Task: estimate the LAK result for SrMgTi2SnO8 (space group Cm).
Answer: reciprocal of the direction-averaged inverse hole effective mass 2.427 m_e

Task: estimate the PBEsol+D4 result for NaAuAl₂Se₄ (space group I4̄).
Answer: reciprocal of the direction-averaged inverse hole effective mass 1.298 m_e and frequency of the highest optical mode at Γ in the computed cell 365.3 cm⁻¹

Q: What does HLE17 give for Cs2AuAs (space group Cmcm)?
A: The reciprocal of the direction-averaged inverse hole effective mass is 1.515 m_e.

Task: estimate the mTASK result for Sr₂AuP (space group R3̄m).
Answer: reciprocal of the direction-averaged inverse hole effective mass 0.980 m_e

Task: estimate the r2SCAN+D3(BJ)-ATM result for Fr2AgBiBr2Cl4 (space group I4/mmm).
Answer: reciprocal of the direction-averaged inverse hole effective mass 0.386 m_e and frequency of the highest optical mode at Γ in the computed cell 255.0 cm⁻¹

Task: estimate the HLE17 result for ordered AgPbBr₀.₅Cl₂.₅ (space group Cm) (remark: doubtful).
Answer: reciprocal of the direction-averaged inverse hole effective mass 1.416 m_e

Q: What does optB88-vdW give for ordered K₁.₅Na₀.₅CuAs (space group Pm)?
A: The reciprocal of the direction-averaged inverse hole effective mass is 1.498 m_e and the formation energy referenced to the Cmcm phases of Na₂CuAs and K₂CuAs is 14.66 meV/atom.

Task: estimate the rev-vdW-DF2 result for AlSbSiS (space group P3m1) (remark: doubtful).
Answer: reciprocal of the direction-averaged inverse hole effective mass 0.213 m_e